Cd$_3$Zn$_3$C$_2$Te$_2$ (Cmm2, no. 35); PBEsol; DOS near E$_F$ (about ±0.2 eV) 0.236 states/eV per atom
B$_3$AlP$_2$Sb$_2$ (Amm2, no. 38), +5.4% shear, axes [100] and [010]; PBE; DOS near E$_F$ (about ±0.2 eV) 0.165 states/eV per atom; strain energy per atom 6.718 meV/atom; τ$_{shear}$ 2.356 GPa
Na2TlAlCl6 (P4/mmm); PBE; DOS near E$_F$ (about ±0.2 eV) 0.070 states/eV per atom
Ti3NiSi4 (Pmm2), at 16 GPa; LDA; DOS near E$_F$ (about ±0.2 eV) 0.634 states/eV per atom
TaVSe$_5$ (I4mm, no. 107); PBEsol; DOS near E$_F$ (about ±0.2 eV) 0.661 states/eV per atom; spin polarization near the Fermi level 2.80 %; highest spin magnetic moment among all atomic sites 0.092 μB
Au$_3$CuSn$_4$ (C2/m, no. 12); PBE; DOS near E$_F$ (about ±0.2 eV) 0.345 states/eV per atom
Ir$_2$Cu (I4/mcm, no. 140); LDA (VWN); DOS near E$_F$ (about ±0.2 eV) 1.400 states/eV per atom
ErNbO4 (I-4m2); r2SCAN; DOS near E$_F$ (about ±0.2 eV) 0.922 states/eV per atom; spin polarization near the Fermi level -99.99 %; highest spin magnetic moment among all atomic sites 2.932 μB
Ni2InSb (Pmn21), +1.5% uniaxial strain along [010], other dimensions held; WC; DOS near E$_F$ (about ±0.2 eV) 0.408 states/eV per atom
Cu (Fm-3m); rSCAN; DOS near E$_F$ (about ±0.2 eV) 0.283 states/eV per atom; average Fermi velocity 11.56 10⁵ m/s
LaAg$_2$In (Fm-3m, no. 225), +1.5% (110) biaxial strain; LDA; DOS near E$_F$ (about ±0.2 eV) 0.435 states/eV per atom; average Fermi velocity 5.866 10⁵ m/s
W5Co3Pt2 (P4/mmm); PBEsol; DOS near E$_F$ (about ±0.2 eV) 0.659 states/eV per atom
Mn2SeTe (P3m1), on the lattice of Zn2SeTe; PBE (remark: doubtful); DOS near E$_F$ (about ±0.2 eV) 0.534 states/eV per atom; spin polarization near the Fermi level -50.80 %
LiOsGe$_2$O$_6$ (Fm-3m, no. 225); PBEsol; DOS near E$_F$ (about ±0.2 eV) 0.282 states/eV per atom
ZrTi$_3$Si$_3$Ge (Pm, no. 6); PBEsol; DOS near E$_F$ (about ±0.2 eV) 0.364 states/eV per atom
VPtNi (Imm2, no. 44); PBE; DOS near E$_F$ (about ±0.2 eV) 0.793 states/eV per atom; average Fermi velocity 3.624 10⁵ m/s
Nb2AsP (Imm2), +4.5% shear strain between [010] and [100]; PBEsol (remark: doubtful); DOS near E$_F$ (about ±0.2 eV) 0.174 states/eV per atom; average Fermi velocity 3.048 10⁵ m/s
InGa$_2$Bi$_3$ (P3m1, no. 156), biaxially strained by +1.6% in the (0001) plane, cell otherwise fixed; PBE; DOS near E$_F$ (about ±0.2 eV) 0.138 states/eV per atom; strain energy per atom 4.202 meV/atom; average of the two in-plane principal stresses (tension taken as positive) 1.209 GPa
HfSeTe (P-6m2, no. 187), -0.5% (0001) biaxial strain; r2SCAN+rVV10 (remark: doubtful); DOS near E$_F$ (about ±0.2 eV) 0.242 states/eV per atom
CrTiSiN (R3m, no. 160), +1% (0001) biaxial strain; PBEsol; DOS near E$_F$ (about ±0.2 eV) 0.916 states/eV per atom; average Fermi velocity 2.174 10⁵ m/s; spin polarization near the Fermi level 1.94 %; highest spin magnetic moment among all atomic sites 0.530 μB; strain energy per atom 1.477 meV/atom; average of the two in-plane principal stresses (tension taken as positive) 2.546 GPa
Ag$_3$Cu$_2$NiSn$_2$ (Pmm2, no. 25), -1.5% (001) biaxial strain; r2SCAN+rVV10; DOS near E$_F$ (about ±0.2 eV) 0.329 states/eV per atom
Mn2Sb2Te5 (P-3m1), +1.5% shear strain between [1-100] and [0001]; r2SCAN; DOS near E$_F$ (about ±0.2 eV) 0.019 states/eV per atom; highest spin magnetic moment among all atomic sites 4.386 μB
A15 Nb$_3$Au; r2SCAN (remark: doubtful: the average over energy may be far from the value at the Fermi level itself, and can even change the other way); DOS near E$_F$ (about ±0.2 eV) 1.405 states/eV per atom
Mg$_2$CuO$_2$Cl$_2$ (I4/mmm, no. 139); LDA (remark: doubtful: it relaxed to a cell whose proportions differ from the given one's by over 8%); DOS near E$_F$ (about ±0.2 eV) 0.145 states/eV per atom
SnHg2Se2Te (Immm); PBE; DOS near E$_F$ (about ±0.2 eV) 0.287 states/eV per atom
NaSn3 (Pm-3m); r2SCAN; DOS near E$_F$ (about ±0.2 eV) 0.426 states/eV per atom
Nb$_3$W$_3$Al$_2$ (R32, no. 155); r2SCAN; DOS near E$_F$ (about ±0.2 eV) 0.893 states/eV per atom
CuNiAuZn (F-43m), on the lattice of PdNiAuZn; PBEsol; DOS near E$_F$ (about ±0.2 eV) 0.469 states/eV per atom; average Fermi velocity 7.185 10⁵ m/s; highest spin magnetic moment among all atomic sites 0.000 μB
L10 ZnPt (P4/mmm), on the lattice of FePt; LDA; DOS near E$_F$ (about ±0.2 eV) 0.248 states/eV per atom; average Fermi velocity 11.69 10⁵ m/s
BiSmCuO4 (I4mm); r2SCAN; DOS near E$_F$ (about ±0.2 eV) 0.699 states/eV per atom; spin polarization near the Fermi level 86.60 %; highest spin magnetic moment among all atomic sites 4.852 μB
ZrNbSi$_4$ (Amm2, no. 38); PBEsol; DOS near E$_F$ (about ±0.2 eV) 0.448 states/eV per atom
HfV (P-6m2); r2SCAN; DOS near E$_F$ (about ±0.2 eV) 1.147 states/eV per atom; average Fermi velocity 2.499 10⁵ m/s; spin polarization near the Fermi level 45.81 %; highest spin magnetic moment among all atomic sites 1.403 μB